Calculated properties

compound	space group	case	functional	remark	result	observed
AlPdTe4	C2/m	-	PBEsol+DMFT	-	largest lasting moment of a d shell in the paramagnet 0.009 μB; largest instantaneous moment of a d shell 0.824 μB; mass enhancement of the quasiparticles 1.004	-
AlIn5As2Sb4	P3m1	(0001) biaxial strain, ε = -1%	MACE-MPA-0 (machine-learned potential)	without LO-TO splitting	top optical phonon 304 cm-1	-
Ru3Ir5	P4/mmm	-	r2SCAN+rVV10	-	volume 13.8 Å³/atom	-
ordered MgSe0.5Te0.5	R3m	(0001) biaxial strain, ε = -1.2%	HSE12	-	volume 29.2 Å³/atom	-
MgLi2	Cmcm	-	r2SCAN	-	lowest optical phonon at the zone centre (negative if imaginary) 59.18 cm⁻¹	-
Hf4NiSi	I422	-	r2SCAN	-	density of states within about 0.2 eV of the Fermi level 1.022 states/eV per atom; Drude plasma energy (mean over directions) 3.081 eV; Drude plasma energy (in the basal plane) 2.798 eV; Drude plasma energy (along c) 3.580 eV; resistivity times mean free path, ρλ (mean over directions) 15.15 10⁻¹⁶ Ω m²; resistivity times mean free path, ρλ (in the basal plane) 16.18 10⁻¹⁶ Ω m²	-
InCsF3	Fm-3m	-	r2SCAN	-	energy of formation -2.72 eV/atom	-
Zr6CoSe2	P-62m	-	mBEEF	-	volume 19.1 Å³/atom	-
In2Al4P3Sb3	P3m1	-2% biaxial strain in the (11-20) plane	MACE-MPA-0 (machine-learned potential)	-	lowest optical phonon at the zone centre (negative if imaginary) 24.61 cm⁻¹	-
InCuSTe	I212121	-	PBEsol	-	shear modulus (Hill average) 22.32 GPa; Young's modulus (Hill average) 59.68 GPa; Poisson's ratio (Hill average) 0.337; longitudinal speed of sound in a polycrystal 4.016 km/s; transverse speed of sound in a polycrystal 1.990 km/s; elastic Debye temperature 227.7 K	-
Hg3MgS2Te2	R3m	-	optB88-vdW	without LO-TO splitting	top optical phonon 274 cm-1	-
AuRbC2	P4/mmm	-3% [001] uniaxial strain	PET-OMat-S+D3(BJ) (machine-learned potential)	-	energy relative to the unstrained cell 29.41 meV/atom; uniaxial stress, positive in tension -12.75 GPa	-
Se2S	C2	(010)-plane biaxial strain: +1%, cell clamped out of plane	HSE06+D3	without LO-TO splitting	top optical phonon 369 cm-1	-
Mg2BaO3	Immm	(100) biaxial strain, ε = +1.6%	PET-OMat-S (machine-learned potential)	-	energy relative to the unstrained cell 3.321 meV/atom; mean in-plane stress, positive in tension 2.364 GPa	-
Zn4SSe3	P3m1	-1% biaxial strain in the (0001) plane	r2SCAN	-	strain normal to the (0001) plane 0.587 %	-
ScCuSi	P63/mmc	+0.8% biaxial strain in the (0001) plane	HSE06	-	volume 16.1 Å³/atom	-
NiPt4	I4/m	-	PBEsol+SOC	-	density of states within about 0.4 eV of the Fermi level 1.548 states/eV per atom; largest spin moment on one atom 0.498 μB; largest orbital moment on one atom, in size 0.035 μB	-
rutile-type ZrO2	P42/mnm	under 6 GPa	r2SCAN	-	lattice constant a 4.817 Å; lattice constant c 3.243 Å; density 5.438 g/cm³; mean distance to the nearest neighbour 2.081 Å; shortest distance from O to its first shell of neighbours 2.081 Å; longest distance from O to its first shell of neighbours 2.094 Å	ZrO2 (phase not stated) at ambient pressure: density 6.1 g/cm³ (structural zirconia ceramic)
Sc2Se3	Pnma	-	SevenNet-l3i5 (machine-learned potential)	-	shear modulus (Hill average) 26.62 GPa; Young's modulus (Hill average) 70.84 GPa; Poisson's ratio (Hill average) 0.330; longitudinal speed of sound in a polycrystal 4.588 km/s; transverse speed of sound in a polycrystal 2.309 km/s; elastic Debye temperature 276.2 K	-
AlBP2	P-4m2	-	TPSSh	-	volume 15.9 Å³/atom	-
AlRhZrSr	F-43m	-	PBEsol	-	bulk modulus 99 GPa	-
SnTaV2	Cmcm	(001) biaxial strain, ε = -2.25%	BEEF-vdW	-	density of states within about 0.2 eV of the Fermi level 0.949 states/eV per atom; energy relative to the unstrained cell 16.39 meV/atom; mean in-plane stress, positive in tension -7.021 GPa	-
Cr2V	I4/mmm	-	LDA	-	density of states within about 0.2 eV of the Fermi level 0.514 states/eV per atom; mean Fermi velocity 5.511 10⁵ m/s	-
RhCo2Fe	I-4m2	under 4 GPa	PBEsol	-	lowest optical phonon at the zone centre (negative if imaginary) 161.8 cm⁻¹	-